{"formula": "α-ZrI2", "sg": "P2_1/m", "case": "nanosheet, 4 monolayers", "xc": "DFT-r2SCAN", "ionization energy [eV]": 4.10}
{"formula": "BaMoO4", "sg": "P2_1/m", "case": "(001) face, 7.5 Å slab", "xc": "HLE16", "ionization energy [eV]": 7.36}
{"formula": "ScCuOS", "sg": "P4/nmm", "case": "(100) face, 3.6 Å slab", "xc": "r2SCAN+D3(BJ)-ATM", "ionization energy [eV]": 4.60}
{"formula": "ordered ReS0.5Se1.5", "sg": "P-1", "case": "nanosheet, 3 monolayers", "xc": "HISS", "ionization energy [eV]": 6.02}
{"formula": "PtTe", "case": "(101)-oriented film, t ≈ 14 Å, outermost Te atoms replaced with Se", "xc": "DFT-PBEsol", "ionization energy [eV]": 5.13}
{"formula": "Sb2AsS2", "case": "nanosheet", "xc": "DFT-HSE06", "ionization energy [eV]": 4.89}
{"formula": "PH4I", "sg": "P4/nmm", "case": "nanosheet, layer number N = 1", "xc": "DFT (LDA)", "ionization energy [eV]": 6.34}
{"formula": "K2PdS2", "sg": "Immm", "case": "(100) face, 7.2 Å slab", "xc": "r2SCAN+D3(BJ)", "ionization energy [eV]": 3.03}
{"formula": "Ba2MgBi2", "sg": "Cmc2_1", "case": "(110) face, 9.6 Å slab", "xc": "DFT-HSE06", "ionization energy [eV]": 3.06}
{"formula": "SnGeSi4", "sg": "I-4m2", "case": "(100) surface, 8.0 Å film, hydrogen-capped", "xc": "optPBE-vdW", "ionization energy [eV]": 4.67}
{"formula": "NaCuC2", "sg": "P4/mmm", "case": "(110) face, 13.1 Å slab", "xc": "DFT-r2SCAN", "ionization energy [eV]": 5.22}
{"formula": "ZrP2O7", "sg": "Pnnm", "case": "(001) face, 10.9 Å slab", "xc": "r2SCAN+rVV10", "ionization energy [eV]": 8.40}